Task: estimate the PBE0@PBE result for a two-dimensional crystal of Sb2Ge3O9 (+1.5% uniaxial strain in its plane, at right angles to a shortest lattice vector).
Answer: EA 1.44 eV